First-principles data

amorphous Si3N4 with 4.3 NH2 and 4.3 NH per nm², Mo(CO)6 adsorbed on a full inhibitor layer of 1,2,4-triazole (bound by triazole + NH2* → C2H2N3* + NH3; 3.4 per nm²), 1.16 nm² cell by r2SCAN+rVV10 (remark: one patch of a glass that a learned potential made; the slab has a lower form) => minimum interatomic distance between O of the adsorbed molecule and Si of the substrate surface 3.15 Å, precursor Mo height above the top non-hydrogen atom of the undisturbed layer 1.5 Å, net Bader charge on the adsorbed molecule -0.03 e
Pca2₁ HfO2 with 6.25% Sc on cation sites, compensated by vacancies on 1.56% of O sites, fully relaxed, single Hf30Sc2O63 SQS by HSE06 => εr^S (static, mean) 20.6, static k value along the long a-axis at fixed strain 18.2, b-axis static k value at fixed strain 21.9, static dielectric tensor component ε33 at fixed strain, with 3 along the polar axis c 21.8